{"formula": "OsCsBr₆", "sg": "R3̄m", "xc": "HSE06", "net magnetization [μ_B/atom]": 0.4}
{"formula": "MnSrAs₂", "sg": "I4/mmm", "case": "at 1.5 gigapascals", "xc": "HSE06", "net magnetization [μ_B/atom]": 0.0}
{"formula": "Sc5TiZn6", "sg": "Immm", "xc": "HSE06", "net magnetization [μ_B/atom]": 0.2}
{"formula": "Ti3VCrN5", "sg": "R3m", "case": "+2% biaxial strain in the (0001) plane, other dimensions held", "xc": "HSE06", "net magnetization [μ_B/atom]": 0.4}
{"formula": "ZrTa2Fe3", "sg": "P4/mmm", "xc": "PBEsol", "net magnetization [μ_B/atom]": 0.3}
{"formula": "NiRu₂Ti", "sg": "P4/mmm", "case": "cell parameters taken from WRu₂Ni", "xc": "LDA", "net magnetization [μ_B/atom]": 0.0}
{"formula": "Al₂CuCo₃", "sg": "P3m1", "case": "at 3 gigapascals", "xc": "r2SCAN", "net magnetization [μ_B/atom]": 0.8}
{"formula": "VKHFBr₂", "sg": "Pmmm", "xc": "TASK", "net magnetization [μ_B/atom]": 0.3}
{"formula": "Ni₄Co₂FeMn", "sg": "Pmm2", "case": "(001) plane strained biaxially by -1.5%", "xc": "revTPSS", "net magnetization [μ_B/atom]": 1.5}
{"formula": "Co₅Cu", "sg": "Cmmm", "case": "(100) plane strained biaxially by +2.25%", "xc": "PBEsol+SOC", "net magnetization [μ_B/atom]": 1.4}
{"formula": "PtCo", "sg": "P3̄m1", "case": "(0001) plane strained biaxially by +0.5%", "xc": "LDA", "net magnetization [μ_B/atom]": 1.0, "experimental value": "unstrained PtCo (tetragonal, P4/mmm): saturation moment per atom 1.18 μB"}
{"formula": "IrFe₃Si₄", "sg": "R3", "xc": "LAK", "net magnetization [μ_B/atom]": 0.5}
{"formula": "V₂CsS₂O", "sg": "P4/mmm", "xc": "r2SCAN+SOC", "net magnetization [μ_B/atom]": 0.0}
{"formula": "PtCoMnMg", "sg": "P4̄2m", "case": "(100) plane strained biaxially by +2%, remaining dimensions unchanged", "xc": "PBEsol", "net magnetization [μ_B/atom]": 1.1}
{"formula": "Mn₂NiRb₄O₆", "sg": "C2/m", "xc": "r2SCAN", "net magnetization [μ_B/atom]": 0.0}
{"formula": "FeRuMg₂O₆", "sg": "R3", "case": "R3 ordering, 77% unlike pairs", "xc": "HSE06", "remark": "doubtful", "net magnetization [μ_B/atom]": 0.5}
{"formula": "GaAu₂Mn", "sg": "Fm3̄m", "case": "cell parameters taken from MnRh₂Ga", "xc": "LDA+SOC", "net magnetization [μ_B/atom]": 0.9}
{"formula": "rutile VO2", "sg": "P42/mnm", "xc": "PBEsol+U", "net magnetization [μ_B/atom]": 0.3}
{"formula": "Co₇Rh", "sg": "Fm3̄m", "case": "(001) plane strained biaxially by +4.5%", "xc": "PBEsol", "net magnetization [μ_B/atom]": 1.6}
{"formula": "CuCo", "sg": "P3̄m1", "case": "at 10 gigapascals", "xc": "PBEsol+SOC", "net magnetization [μ_B/atom]": 0.8}
{"formula": "cupric chloride", "sg": "P2₁/c", "xc": "r2SCAN", "net magnetization [μ_B/atom]": 0.3}
{"formula": "C10H2CuF12O4", "sg": "P-1", "case": "at 2 GPa", "xc": "HSE06+D3(BJ)", "net magnetization [μ_B/atom]": 0.0}
{"formula": "KNaPuCl6", "sg": "Cm", "case": "+1% biaxial strain in the (001) plane", "xc": "BEEF-vdW", "net magnetization [μ_B/atom]": 0.4}
{"formula": "VW₃S₆Se₂", "sg": "P3m1", "xc": "r2SCAN+D3(BJ)", "net magnetization [μ_B/atom]": 0.1}